Calculated properties

Ba2F34Mg11Sb2Tl2 [P-1]
functional: DFT (r2SCAN)
formation energy: -3.50 eV/atom

AlGe2LaO9Sr2 [P3m1]
functional: hybrid DFT (HSE06)
computed least direct gap: 4.10 eV

Co2Se4Zn (100) surface [Fd-3m], no spin
functional: r²SCAN+rVV10
remark: may be polar
surface energy: 0.93 J/m2

Al2PbS4 [Cccm]
functional: an optimally tuned hybrid (PBE-based, with a spin-orbit correction)
computed excess of the least direct gap over the band gap, by the optimally tuned hybrid: 0.02 eV